First-principles data

formula & space group & functional & net moment [μB per atom] \\
\hline
W$_5$N$_6$ & P6$_3$/mcm, No. 193 & r2SCAN & 0.0 \\